Calculated properties

[optB88-vdW//rev-vdW-DF2] Ru(0001) with adsorbed CH3C(C)C(CH)O (remark: the same calculation in rev-vdW-DF2 missed its lab check): E_form (ref. CH4(g), H2O(g), H2(g)) = 4.56 eV
[optB88-vdW//rev-vdW-DF2] atomic Si adsorbed on Rh(111) precovered with 7.0 SiCl per nm², 1.01 nm² cell (remark: the same calculation in rev-vdW-DF2 missed its lab check on clean surfaces): ΔEf [SiH4(g)/H2(g) reference] = -1.13 eV, change in E_ads with respect to the pristine surface (positive = less strongly bound) = 0.25 eV
[rev-vdW-DF2] NH2NH adsorbed on Mo(110) precovered with 7.1 F per nm², 1.12 nm² cell (remark: this method missed its lab check on clean surfaces; the layer rearranges into a higher form than its reference, and a lower one may exist): ΔEf [NH3(g)/H2(g) reference] = -0.12 eV, change in E_ads with respect to the pristine surface (positive = less strongly bound) = 0.26 eV
[HISS] amorphous InGaZnO4 (quenching rate = 3 K/ps) containing one interstitial N2 molecule, adjacent to a void, where the charge 0 state is an N2 molecule with no metal bound to either N, Fermi energy at the conduction band edge, relative to gaseous N2 (remark: a learned potential made the glass; not checked against measurements; without dispersion; one site in one model): defect formation energy E^f[X^q] for q = 0 = 1.39 eV
[r2SCAN+rVV10//rev-vdW-DF2] CH on CH-precovered Ir(111) (precoverage 7.8 nm⁻²), periodic surface cell of 1.03 square nanometres (remark: the same calculation in rev-vdW-DF2 missed its lab check on clean surfaces): ΔEf [CH4(g)/H2(g) reference] = 1.09 eV, change in E_ads with respect to the pristine surface (positive = less strongly bound) = 0.68 eV
[rev-vdW-DF2] Ir(PF3)2 adsorbed on Al/Ir-terminated IrAl(110) (remark: this method missed its lab check): ΔEf [Ir(s), HF(g), PH3(g), H2(g) reference] = -5.20 eV